DFT results

We ran r2SCAN+rVV10//PBE0-D3(BJ) on the gas-phase reaction AlH2(Me-amd) → AlH(Me-amd) + H (Me-amd: N,N'-dimethylacetamidinate) (remark: not checked against measurements) and found that its ΔH_298K of reaction is 347.1 kJ mol⁻¹. When the gas-phase dissociation RuCpCl → RuCl + Cp is calculated with B2GP-PLYP-D3(BJ)//ωB97X-D3(BJ) (remark: not checked against measurements), the bond dissociation energy (BDE) at 0 K is 4.77 eV. We ran PBE0-D3(BJ)//ωB97X-D3(BJ) on the gas-phase dissociative electron attachment e⁻ + AlMeI → AlMe + I⁻ (remark: not checked against measurements) and found that its 0 K thermochemical threshold energy is -0.61 eV. We ran HSE06 ΔSCF on r2SCAN geometries on an O atom (neighbours Ga at 1.76 Å (which has 4 O), Zn at 1.96 Å (3 O), Zn at 1.97 Å (3 O); 2.61 Å from the defect) at an O vacancy holding two H (charge 0; as two H on metals; the missing O was bonded to 1 In and 3 Zn; nearest metals Zn at 1.9 Å, In at 2.0 Å, Zn at 2.1 Å, Zn at 2.9 Å and Zn at 3.1 Å) in a-InGaZnO4 at a low density of 4.75 g/cm³ (remark: not checked against measurements; a learned potential made the glass) and found that its O 1s BE shift vs. mean O BE of the defect-free film is -0.59 eV. When Pca2₁ ZrO2 ((001) film, ε_biax = +2%, homogeneous ferroelectric switching, oxygen-crossing path, Pbcm intermediate structure) is calculated with HSE06 on r2SCAN+rVV10 geometries, the calculated E_gap (at the transition state) is 5.1 eV. We ran optB86b-vdW on r2SCAN geometries on Mn on the Hf site (MnHf) in hafnium nitride (#225) (Δμ_i ≤ 0 and vacancy E_f ≥ 0 as the only bounds on the rich limits, no limits from other compounds) (remark: not checked against measurements) and found that its Mn impurity formation energy in the Hf-rich limit, referenced to bulk Mn is 2.54 eV and its Mn impurity formation energy in the N-rich limit, referenced to bulk Mn is 0.88 eV. We ran B3LYP-D4/C-PCM with no outer waters on ZrF3(OH)2(H2O)⁻ (aq) (octahedral coordination, spin singlet) and found that its maximum harmonic vibrational wavenumber is 3846 cm⁻¹. When an O atom (bonded to 1 Ga and 3 Zn; 3.22 Å from the defect) at an O vacancy (charge 0; the missing O was bonded to 4 Zn; nearest metals Zn at 1.5 Å, Zn at 1.7 Å, Zn at 2.0 Å, Zn at 2.1 Å and Zn at 2.8 Å) in amorphous GaZnO_x (Ga/Zn = 1/5) is calculated with LAK on r2SCAN geometries (remark: such values missed their lab check; a learned potential made the glass), the ¹⁷O NMR quadrupolar coupling parameter C_Q is -1.60 MHz. When ruthenium monosilicide (#221) (0.2 at.% Si-rich) is calculated with r2SCAN + transition-state theory with r2SCAN vibrations (remark: this method missed its lab check on diffusion in compounds; a lower path may exist), the Arrhenius activation energy of the mass-transport diffusion coefficient of complete formula units (not a tracer coefficient) at 300 °C is 3.82 eV, the lg(D/(cm²/s)) for net, non-tracer transport of entire formula units, T = 100 °C is -50.3, the lg(D/(cm²/s)) for net, non-tracer transport of entire formula units, T = 300 °C is -32.3, the lg(D/(cm²/s)) for net, non-tracer transport of entire formula units, T = 400 °C is -27.3, the D_0(formula unit), net transport, not tracer is 20 cm²/s and the activation volume for net-transport (non-tracer) diffusion of whole formula units is 1.31 atomic volumes. When amorphous indium gallium oxide (In:Ga = 1:1 in atomic ratio) with interstitial oxygen (at a site where it rests at charge 0 as a peroxide ion, with O bonded to Ga at 1.93 Å, Ga at 1.94 Å, and O bonded to Ga at 1.98 Å, In at 2.15 Å, Fermi level at the conduction band minimum, against ½O2) is calculated with r2SCAN meta-GGA (remark: a learned potential made the glass; not checked against measurements, and a related check on crystals missed; a single hole may be bound too weakly; one site in one model; includes a lasting rearrangement of the glass), the E_f (q = -1) is -0.30 eV. When gaseous Si(OMe)3 (name: trimethoxosilicon) is calculated with ωB97M-V//ωB97X-D3(BJ), the weight of Si-centered 3p orbitals in the relaxed anion's excess-electron orbital is 38 %, the weight of Si-centered 3s orbitals in the relaxed anion's excess-electron orbital is 30 %, the weight of O-centered 2p orbitals in the relaxed anion's excess-electron orbital is 20 %, the weight of C-centered 2p orbitals in the relaxed anion's excess-electron orbital is 5 % and the RMS radius of the excess-electron orbital in the relaxed anion is 1.8 Å. We ran ωB97M-V/SMD//B3LYP-D4 with no outer waters on the aqueous conversion of [Al(HSO3)(OH)(H2O)4]⁺ (octahedral, singlet, ligand bound by 1 O, protonated at O) to [Al(SO3)(H2O)4]⁺ (octahedral, singlet, ligand bound by 2 O) (balanced by liquid water; ligand, in any protonation state: sulfite) (remark: not checked against measurements) and found that its ΔG°(25 °C) is 2.8 kJ mol⁻¹.